Simulation summary

DFT (r2SCAN) run on orthorhombic AlHf2Pt [Pmmm] finished: computed energy band gap = 0.0 eV
hybrid DFT (HSE06) run on ferroelectric LiNbO3 finished: computed energy band gap = 4.9 eV; vs measured: band gap 4.2 eV (trigonal, single crystal)
HSE06+D3(BJ) run on GaS, two-dimensional structure finished: computed energy band gap = 3.4 eV
RPBE run on hexagonal MoNi6W [P-6m2] finished: computed energy band gap = 0.0 eV
PBE0@PBE run on orthorhombic AlGaIn2P4 [Pmm2] finished: computed energy band gap = 2.9 eV; vs measured: Al0.25Ga0.25In0.5P (alloy, F-43m): band gap 2.25 eV (disordered alloy, at direct-indirect crossover composition)
DFT (LDA) run on SrPd2AsP [I4mm] finished: computed energy band gap = 0.0 eV
DFT (r2SCAN) run on 2H-CuGaO2 finished: computed energy band gap = 1.3 eV; vs measured: CuGaO2 (phase not stated): optical gap 3.6 eV (direct absorption edge, at F and L points)
DFT-PBE run on Ru4Ir2CoNi [Pmmn], 2 + 2 superlattice finished: computed energy band gap = 0.0 eV
hybrid DFT (HSE06) run on GaSe, two-dimensional structure finished: computed energy band gap = 3.0 eV
revPBE+D3(BJ) run on Sb2Se3, two-dimensional structure, two layers, turned 180°, Se over a deeper Se finished: computed energy band gap = 0.3 eV
rev-vdW-DF2 run on MgS3Si, two-dimensional structure, two layers, parallel, S over Si finished: computed energy band gap = 0.0 eV
PBEsol+D3(BJ) run on Tl2O, sheet, two layers, turned 180°, Tl over Tl finished: computed energy band gap = 0.0 eV
DFT-PBE run on NiIr [Pmmm], 3 + 3 superlattice finished: computed energy band gap = 0.0 eV
hybrid DFT (HSE06) run on fcc Sr (remark: doubtful: the step to a band edge, which was taken from another method's bands, may not hold here) finished: computed energy band gap = 0.0 eV; vs measured: band gap 0 eV (fcc, a metal, no gap)
r²SCAN+rVV10 run on GaInSe2, two-dimensional structure finished: computed energy band gap = 2.0 eV
PBE+D3(BJ) run on BiInSeTe2, sheet, two layers, turned 180°, Te over In finished: computed energy band gap = 0.3 eV
r²SCAN+D3(BJ) run on SnSSe, sheet, two layers, parallel, Se over Sn finished: computed energy band gap = 1.0 eV
DFT (r2SCAN) run on trigonal CdSSeTe2Zn3 [P3m1], 1 + 1 superlattice finished: computed energy band gap = 0.3 eV
GW (G₀W₀@PBE) run on Al2Ga2P3As [Amm2], 1 + 1 superlattice (remark: doubtful: the step to a band edge, which was taken from another method's bands, may not hold here) finished: computed energy band gap = 2.0 eV
DFT-PBEsol run on orthorhombic BaO6PbTi2 [Pmm2], 1 + 1 superlattice finished: computed energy band gap = 1.8 eV
DFT-PBEsol run on tetragonal GeSiSn2 [P-4m2] finished: computed energy band gap = 0.0 eV
PBE+D3(BJ) run on SeTeW, two-dimensional structure, two layers, turned 180°, Se over Te finished: computed energy band gap = 0.8 eV
rev-vdW-DF2 run on monoclinic Hf2S2SeTe [Cm], 1 + 1 superlattice finished: computed energy band gap = 0.0 eV
vdW-DF run on orthorhombic CdMgS2Se2Zn2 [Cmm2], 1 + 1 superlattice finished: computed energy band gap = 1.7 eV